Computed values

We ran r²SCAN on recoil-free γ-ray resonance absorption by iridium-193 in In2 Ir1 Zr1 (Cmcm, #63) and found that its isomer shift (IS) at the Ir site relative to Ir metal is 0.68 mm/s.
When orthorhombic lithium titanyl phosphate is calculated with r²SCAN, the shear modulus G is 66.0 GPa, the Young's modulus (Y) is 165 GPa, the Poisson's ratio (μ) is 0.25, the ρ is 3.23 g/cc, the modulus of hydrostatic compression is 107 GPa and the universal elastic anisotropy (AU) is 0.50.
When Fe1 O8 Pt3 (P63mc, #186) is calculated with r²SCAN, the partial DOS of Fe 3d states at EF per eV and Fe atom is 0.17, the partial DOS of Pt 5d states at EF per eV and Pt atom is 0.22 and the partial DOS of O 2p states at EF per eV and O atom is 0.16.
When TiMoB3 (Cmcm) is calculated with r²SCAN, the stiffness matrix element C11 is 485 GPa, the stiffness matrix element C12 is 179 GPa, the stiffness matrix element C13 is 140 GPa, the stiffness matrix element C22 is 610 GPa, the stiffness matrix element C23 is 124 GPa and the stiffness matrix element C33 is 646 GPa.